| compound | symmetry | theory | result |
|---|---|---|---|
| AgI₂Br₄ | P1 | r2SCAN+rVV10 | Vzz(Ag) 5.51 ×10²¹ V/m²; (Vxx − Vyy)/Vzz at the Ag site 0.73 |
| YScPd6 | P4/mmm | r2SCAN meta-GGA | computed band gap Eg 0.00 eV |
| CuNiFe4O8 | C2/m | r2SCAN+U | heat of formation -1.51 eV/atom |
| C₁₆H₂₀MnN₆O₈ | P1̄ | r2SCAN+rVV10 | net magnetic moment μ 0.10 μB/atom |